DFT results

1. gas-phase dissociative electron attachment e⁻ + PH2(NMe2) → PH2⁻ + NMe2: ωB97M-V//ωB97X-D3(BJ) (remark: not checked against measurements) minimum energy thermochemically required for the reaction at 0 K 1.60 eV
2. gas-phase dissociative electron attachment e⁻ + ZnCl2(NMe3) → ZnCl2⁻ + NMe3: PBE0-D3(BJ)//ωB97X-D3(BJ) (remark: not checked against measurements) minimum energy thermochemically required for the reaction at 0 K -0.09 eV
3. electron-impact cracking of RuCl2(OH) gas to RuCl2⁺ + OH + 2e⁻: CCSD(T)//ωB97X-D3(BJ) (remark: not checked against measurements; a ground state's spin is unsure) minimum energy thermochemically required for the reaction at 0 K 12.24 eV
4. the gas-phase ion-pair formation e⁻ + SnMeI3 → SnI3⁻ + CH3⁺ + e⁻: ωB97M-V//ωB97X-D3(BJ) (remark: not checked against measurements) minimum energy thermochemically required for the reaction at 0 K 8.47 eV
5. gas-phase ion-pair formation e⁻ + InMe3(C2H4) → InMe2(C2H4)⁺ + CH3⁻ + e⁻: B2GP-PLYP-D3(BJ)//ωB97X-D3(BJ) (remark: not checked against measurements) minimum energy thermochemically required for the reaction at 0 K 8.10 eV
6. gas-phase ion-pair formation e⁻ + HNEtMe → NHEt⁺ (rearranged) + CH3⁻ + e⁻, parent molecule: ethylmethylamine: CCSD(T)//ωB97X-D3(BJ) (remark: not checked against measurements) minimum energy thermochemically required for the reaction at 0 K 8.72 eV
7. gas-phase dissociative electron attachment e⁻ + 1-C4F8 → CF3CFCFCF2 + F⁻, parent molecule: octafluoro-1-butene: PBE0-D3(BJ)//ωB97X-D3(BJ) (remark: not checked against measurements) minimum energy thermochemically required for the reaction at 0 K 1.07 eV
8. the gas-phase dissociative ionization e⁻ + HfCp(OMe)3 → Hf(OMe)3 + Cp⁺ + 2 e⁻: r2SCAN-D4//ωB97X-D3(BJ) (remark: not checked against measurements) minimum energy thermochemically required for the reaction at 0 K 12.17 eV